Simulation summary

| compound | space group | case | method | result | measured |
|---|---|---|---|---|---|
| BrMgNZn | R3m, #160 | 1.5 GPa | RPBE+D3 | CBM effective mass 0.16 m0 | - |
| zirconium oxide (ZrO2) | P4_2/nmc, #137 | under uniaxial strain of -3% in the [001] direction | r²SCAN | computed Eg 4.3 eV | unstrained ZrO2 (tetragonal, P42/nmc): band gap = 5.8 eV |